## NiRhSi3Ge [P2/m]
DFT-r2SCAN results
crystallographic density D_x: 6.079 g/cm3
nearest-neighbor distance averaged over all atoms: 2.374 Å
lattice parameter a: 6.790 Å
lattice parameter b: 3.941 Å
c: 6.878 Å
β angle of the conventional unit cell: 109.1 °

## BiSr2CsO5 [Immm], at the lattice parameters of RbSr2BiO5
DFT-PBEsol results
electron effective mass m*: 0.54 m₀